Simulation summary

Calculations on tetragonal BaYSe2Cl (No. 123) with DFT-LDA yield a volume of 29.6 Å³/atom.